{"formula": "LuTaO4", "sg": "P-4m2", "xc": "PBEsol", "remark": "without LO-TO splitting", "highest zone-center phonon frequency [cm-1]": 672}
{"formula": "Pb2CdI6", "sg": "P3m1", "xc": "rev-vdW-DF2", "remark": "without LO-TO splitting", "highest zone-center phonon frequency [cm-1]": 131}